{"formula": "triclinic Zr2Zn3Cs2S8", "sg": "P-1", "xc": "DFT-PBEsol", "average volume per atom [Å³ per atom]": 26.3}
{"formula": "hexagonal ZnLi3", "sg": "P63/mmc", "xc": "hybrid DFT (HSE06)", "calculated band-gap energy [eV]": 0.00}
{"formula": "tetragonal ZnNa2SiTe4", "sg": "I-4", "xc": "MS0", "average volume per atom [Å³ per atom]": 33.2}
{"formula": "Mn2B2Si", "sg": "Cmmm", "case": "-0.8% biaxial strain in the (001) plane", "xc": "hybrid DFT (HSE06)", "average volume per atom [Å³ per atom]": 8.1}
{"formula": "tetragonal ZnIr2Y3", "sg": "P4/mmm", "xc": "DFT-PBEsol", "remark": "without LO-TO splitting", "highest Γ-point phonon frequency [cm^-1]": 207}
{"formula": "rhombohedral AuCs2Br", "sg": "R-3m", "xc": "vdW-DF2", "lowest zone-center optical phonon frequency (negative if imaginary) [cm^-1]": 45.91}
{"formula": "tetragonal Ga6RhLa", "sg": "P4/mmm", "xc": "hybrid DFT (HSE06)", "E_form [eV/atom]": -0.66}
{"formula": "hexagonal Ca2Li2PAs", "sg": "P-6m2", "xc": "hybrid DFT (HSE06)", "calculated band-gap energy [eV]": 1.84}
{"formula": "hexagonal Ti4C2SiSn", "sg": "P-6m2", "xc": "MS2", "calculated band-gap energy [eV]": 0.00}
{"formula": "Sr4PbSe5", "sg": "I4/m", "xc": "DFT (r2SCAN)", "remark": "without LO-TO splitting", "highest Γ-point phonon frequency [cm^-1]": 147}
{"formula": "tetragonal Co6MoTa", "sg": "P4/mmm", "xc": "DFT (LDA)", "E_form [eV/atom]": -0.24}
{"formula": "tetragonal Pd3ScMg2", "sg": "P4/mmm", "case": "uniaxially strained by -1.5% along [110]", "xc": "DFT (LDA)", "density of states within about 0.2 eV of the Fermi energy [states/eV per atom]": 0.455}
{"formula": "monoclinic ZrLiNaSe3", "sg": "C2/m", "case": "-1.6% equibiaxial strain in (001)", "xc": "DFT (r2SCAN)", "average volume per atom [Å³ per atom]": 22.0}
{"formula": "cubic Sn2Pd", "sg": "Fm-3m", "xc": "DFT (LDA)", "remark": "doubtful", "density of states within about 0.4 eV of the Fermi energy [states/eV per atom]": 0.402}
{"formula": "tetragonal CuPt2Hf", "sg": "I4/mmm", "xc": "hybrid DFT (HSE06)", "E_form [eV/atom]": -1.00}
{"formula": "HfPtSi", "sg": "F-43m", "xc": "DFT-PBEsol", "static refractive index n(0) averaged over directions": 3.913, "signed birefringence (nε − nω)": 0.000}
{"formula": "Pb6SiO8", "sg": "F-43m", "xc": "DFT (LDA)", "remark": "without LO-TO splitting", "highest Γ-point phonon frequency [cm^-1]": 832}
{"formula": "cubic PbMgCs2Cl6", "sg": "Fm-3m", "xc": "PET-MAD-S 1.6 (machine-learned potential)", "lowest zone-center optical phonon frequency (negative if imaginary) [cm^-1]": -32.31}
{"formula": "zinc-blende gallium antimonide", "sg": "F-43m", "xc": "RPA@r²SCAN", "E_form [eV/atom]": -0.23, "observed": "formation enthalpy -41.8 kJ/mol (298 K)"}
{"formula": "SnGe", "sg": "Cm", "xc": "LAK", "density of states within about 0.2 eV of the Fermi energy [states/eV per atom]": 0.357, "average vF [10⁵ m/s]": 6.324}
{"formula": "orthorhombic In5As4Sb", "sg": "Imm2", "xc": "HISS", "calculated band-gap energy [eV]": 0.54}
{"formula": "Hf2Ti2C", "sg": "P-3m1", "case": "on the lattice of Hf2Ti2O", "xc": "LAK", "calculated band-gap energy [eV]": 0.00}
{"formula": "tetragonal Zr2SiGeO8", "sg": "I-4", "xc": "PET-OMAD-S (machine-learned potential)", "Hill shear modulus [GPa]": 92.24, "Hill-averaged Young's modulus [GPa]": 243.5, "maximum phonon frequency at Γ (simulation cell) [cm^-1]": 832.0, "formation energy referenced to the I41/a phases of ZrGeO4 and ZrSiO4 [meV atom⁻¹]": 4.860, "Poisson's ratio (Hill)": 0.320, "longitudinal sound speed in the polycrystalline material [km s⁻¹]": 7.858}
{"formula": "tetragonal V2YGe2", "sg": "I4/mmm", "xc": "HSE12s", "remark": "without LO-TO splitting", "highest Γ-point phonon frequency [cm^-1]": 312}